First-principles data

Pd(100) strained by +2% and exposed to Au at a flux of 0.1 ML/s at 350 K was studied in VASP (PBE), where its diffusion barrier on the terrace equals 0.644 eV, its step-descent barrier equals 0.518 eV, its base-10 logarithm of the areal density of islands in cm⁻² equals 12.73, its uncovered seed fraction at 1 ML equals 3.34 % and its atoms entering the seed layer via the exchange mechanism equals 0.5 %.

Rh/Rh(100) at 600 K and 0.65 ML/s was studied in VASP (PBE), where its diffusion barrier on the terrace equals 0.800 eV, its step-descent barrier equals 1.03 eV, its base-10 logarithm of the areal density of islands in cm⁻² equals 12.46, its uncovered seed fraction at 1 ML equals 29.3 % and its atoms entering the seed layer via the exchange mechanism equals 0.0 %.

homoepitaxial growth of Pd on Pd(100) strained by +2%, at 430 K and a flux of 0.3 ML s⁻¹ was studied in DFT (PBE), where its diffusion barrier on the terrace equals 0.750 eV and its step-descent barrier equals 0.844 eV.